Mo5Sn [P2/m] by LDA -> density of states within about 0.4 eV of the Fermi energy 0.833 states/eV per atom
Ti4NbWAl6 [C2/m] by HSE06 -> bulk modulus 140 GPa
Y2Ni2Al [Immm] by PBEsol -> frequency of the lowest Γ-point optical mode (negative values denote imaginary frequencies) 128.5 cm⁻¹
Mg3Pt2Cu [No. 123] by PBEsol -> frequency of the lowest Γ-point optical mode (negative values denote imaginary frequencies) 73.51 cm⁻¹
TiPd2Cu [No. 139], on the lattice of HfPd2Cu by PBEsol -> phonon-limited basal-plane resistivity at 300 K 17.47 μΩ-cm, phonon-limited resistivity along the c axis at 300 K 11.57 μΩ-cm, λ 0.191, electron MFP at 300 K 9.488 nm
RbCdBiF6 [No. 149] by r2SCAN+D3(BJ) -> average electronic part of the relative permittivity 2.205, zero-frequency electronic refractive index (directional average) 1.485, extraordinary minus ordinary refractive index -0.107
Mg2NiCu [No. 123] by r2SCAN+rVV10 -> mean atomic volume 14.3 A^3/atom
InTeS [No. 63], at 1.5 GPa by r²SCAN -> mean atomic volume 25.9 A^3/atom
Ag2AsGaO4 [No. 164] by WC -> electron band mass 0.46 m0
FeRhSi2 [No. 123], on the lattice of FeCoSi2 by PBEsol -> density of states within about 0.2 eV of the Fermi energy 0.576 states/eV per atom, avg. Fermi velocity v_F 3.346 10⁵ m/s, electron spin polarization in an energy window around E_F 62.75 %, max. atomic spin moment m_s 0.723 μ_B
RaBaSrSe3 [No. 12] by r²SCAN -> harmonic average of the effective mass of holes over crystal directions 0.515 m0, maximum zone-centre phonon frequency ω_max of the modelled cell 165.0 cm⁻¹, mixing enthalpy with respect to P-3m1 RaSr2Se3 and P-3m1 RaBa2Se3 11.12 meV per atom
Mg4ZnSe5 [R3m] by HSE06 -> computed minimum direct band gap 2.987 eV, harmonic average of the effective mass of holes over crystal directions 0.529 m0, G_Hill 18.96 GPa, isotropic Young's modulus in the Voigt–Reuss–Hill (VRH) scheme 50.60 GPa, c11 81.75 GPa, c12 37.77 GPa
InNbO4 [No. 12] by r²SCAN -> ε_s 19.2
PtPdNi4 [No. 216] by WC -> magnetization M 0.52 Bohr magnetons per atom
H [Pa-3], at 4 GPa by HSE06+D3 (remark: doubtful: two programs disagree under rVV10) -> computed VBM–CBM gap 9.77 eV; vs lab value: H2 (solid, P63/mmc) at ambient pressure: band gap = 15.0 eV (solid molecular hydrogen)
Mg2ZnTe3 [No. 164] by r²SCAN -> E_form -0.70 eV atom⁻¹